Simulation summary

crystal  space group  system  functional  remark  result  measured
CsRbAg4I6  Amm2  Te substituting for I (site 4 of 4), 16.7% Te  DFT (PBEsol)  -  lattice constant a 5.877 Å; lattice constant b 10.53 Å; lattice constant c 14.54 Å; mean distance from the doped site to its 2 nearest neighbours 2.651 Å; change in volume per atom -1.006 %  -
matlockite-type SrFCl(100) surface  P4/nmm  4.2 Å thick film  r2SCAN+D3(BJ)-ATM+SOC  -  electron affinity 1.68 eV  -
ScCdInO4  R3m  (11-20) surface, 8.5 Å film  DFT (PBEsol)  doubtful: it includes the strain energy of another functional's geometry  surface energy 1.03 J/m²  -
9R-ZnS  R3m  -  DFT (PBE)  -  lattice constant a 3.843 Å; lattice constant c 28.32 Å  a = 3.82, c = 28.08 Å (9R, hexagonal axes)
calcium copper phosphide (CaCuP)  P63/mmc  S_{P} center, 1/8 substitution  DFT-LDA  -  density of states within about 0.4 eV of the Fermi level 0.309 states/eV per atom  -
OsSbS(001) surface  P21/c  11.6 Å thick film  DFT (PBE)  doubtful: it includes the strain energy of another functional's geometry  surface energy 1.30 J/m²  -
t-LaVO4(110) surface  -  5.3 Å thick film  DFT (PBEsol)  -  electron affinity 3.86 eV  -
SnSi4C3Ge2(11-20) surface  R3m  7.0 Å thick film  DFT (PBE)  -  density of states within about 0.2 eV of the Fermi level 0.205 states/eV per atom  -
monoclinic CoGe(110) surface  -  7.1 Å thick film  DFT (PBE)  -  surface energy 1.46 J/m²  -
Ge3N4  I-43d  -  r2SCAN+D3(BJ)  -  theoretical widest gap near the Fermi level 2.494 eV; theoretical gap between filled and empty levels 2.494 eV  -
AuInSn  -  (110) film, about 9 Å thick  WC  -  theoretical band gap 0.00 eV  -
tetragonal SnO  -  two-dimensional crystal, 1-layer  revPBE+D3(BJ)  -  ionization energy 5.33 eV  SnO (P4/nmm): ionisation energy 4.65 eV (film, p-type, measured in air, photoelectron spectroscopy in air)
sodium bismuth sulfide (NaBiS2)  R-3m  (11-20) surface, 8.0 Å thick film  PBE+D3(BJ)  doubtful: it includes the strain energy of another functional's geometry  surface energy 0.63 J/m²  -
WMoO6  Pm  sheet, 1 layer  r2SCAN meta-GGA  -  theoretical band gap 1.47 eV  -
In2Ga3P2As3  Cm  -  PBE+D3(BJ)  doubtful: the gap is so narrow that the bands may be inverted  hole mass (harmonic mean over directions) 0.062 m_e  -
ordered Si0.5Ge0.5  Imm2  V_{Ge}[0] center, in-plane biaxial strain of -1%, (001)-oriented ({100} in the tetragonal setting), supercell size 32 atoms  DFT (PBEsol)  -  theoretical gap between filled and empty levels 0.000 eV  -